A Mg_Hf-Y_Hf pair in monoclinic HfO2 [P2_1/c] (charge -1, atom: Mg with 7 O at 2.03 to 2.29 Å, part of the defect) was studied in r2SCAN ΔSCF (remark: such values missed their lab check, which had only other elements; the frozen core may make Mg's shifts 10 to 20% too large), where its Mg 2p BE shift referenced to the magnesium-on-hafnium defect with charge -2 equals 0.48 eV, its initial-state contribution to the Mg 2p core-level shift relative to substitutional Mg on the Hf site in charge state -2 equals 0.48 eV and its final-state relaxation contribution to the Mg 2p BE shift (reference: Mg on the Hf sublattice at charge -2) equals 0.00 eV.
Within r2SCAN ΔSCF, Mg on B's site next to interstitial H in BN [F-43m] (charge 0, atom: Mg with 4 N at 1.82 to 1.84 Å, part of the defect) (remark: such values missed their lab check, which had only other elements; the frozen core may make Mg's shifts 10 to 20% too large) is found to have a Mg 2p BE shift referenced to the magnesium-on-boron defect with charge -1 of 1.43 eV, an initial-state contribution to the Mg 2p core-level shift relative to substitutional Mg on the B site in charge state -1 of 1.38 eV and a final-state relaxation contribution to the Mg 2p BE shift (reference: Mg on the B sublattice at charge -1) of 0.05 eV.
Within PBEsol ΔSCF on r2SCAN geometries, Cl on O's site next to Mg on Zr's site in monoclinic ZrO2 [P21/c] (charge -1, on the O site with 3 Zr at 2.05 to 2.16 Å, atom: Mg with 5 O at 1.95 to 2.24 Å and 1 Cl at 2.32 Å, part of the defect) (remark: such values missed their lab check, which had only other elements; the frozen core may make Mg's shifts 10 to 20% too large) is found to have a Mg 2p BE shift referenced to the magnesium-on-zirconium defect with charge -2 of -0.09 eV.
A F_C-Mg_Si pair in 4H-SiC (4H polytype, charge -1, on the C site with 4 Si at 1.89 Å and the Si site with 4 C at 1.89 to 1.90 Å, atom: Mg with 1 F at 1.90 Å and 3 C at 2.06 Å, part of the defect) was studied in PBEsol ΔSCF on r2SCAN geometries (remark: such values missed their lab check, which had only other elements; the frozen core may make Mg's shifts 10 to 20% too large), where its Mg 2p BE shift referenced to the magnesium-on-silicon defect with charge -2 equals 1.13 eV.
A Mg_Ga-H_i pair in GaAs (charge 0, atom: Mg with 1 H at 1.93 Å and 3 As at 2.48 to 2.51 Å, part of the defect) was studied in HSE06 ΔSCF on r2SCAN geometries (remark: such values missed their lab check, which had only other elements; one k-point can split like atoms by about 0.3 eV; the frozen core may make Mg's shifts 10 to 20% too large), where its Mg 2p BE shift referenced to the magnesium-on-gallium defect with charge -1 equals 0.81 eV.
Ge on Ga's site next to Mg on Ga's site in beta-Ga2O3 [C2/m] (charge 0, on the Ga site with 4 O at 1.84 to 1.87 Å and the Ga site with 6 O at 1.94 to 2.07 Å, atom: Mg with 6 O at 1.98 to 2.12 Å, part of the defect) was studied in HSE06 ΔSCF on r2SCAN geometries (remark: such values missed their lab check, which had only other elements; the frozen core may make Mg's shifts 10 to 20% too large), where its Mg 2p BE shift referenced to the magnesium-on-gallium defect with charge -1 equals 0.45 eV.